Simulation summary

bare (1̄11) surface of monoclinic HfO₂, surface Hf atom (bonded to 6 O and H, and to Si of the adsorbate; 0.8 Å below the adsorbate-free surface's top heavy atom) beside reacted Si2H6 (split into SiH3 (on O) and SiH3 (on Hf)), at a coverage of 0.76/nm² / HSE06 ΔSCF on r²SCAN+rVV10 geometries (remark: its lab check passed, but had no case like this; its calibration, in a metal, may not carry over; other products may be lower; less sure for a transition metal in a compound) / core-level Hf 4f7/2 binding energy (from the vacuum level of the adsorbate-free surface, calibrated to one measured line) 21.38 eV
hydroxylated α-cristobalite SiO₂(101) (single silanols, 4.9 OH/nm²), Hf atom (in C6H19HfN4; bonded to 3 N, and to 2 O of the surface) of the adsorbed product of the step O-Hf(NEtMe)3* + N2H4 → O-Hf(NEtMe)2(NHNH2)* + HNEtMe (earlier: Hf(NEtMe)4 binds at O-H and loses NEtMe as HNEtMe), at a coverage of 0.61/nm² / r²SCAN ΔSCF on r²SCAN+rVV10 geometries (remark: its lab check passed, but had no case like this; its calibration, in a metal, may not carry over; the product may have lower forms; less sure for a transition metal in a compound) / core-level Hf 4f7/2 binding energy (from the vacuum level of the adsorbate-free surface, calibrated to one measured line) 21.16 eV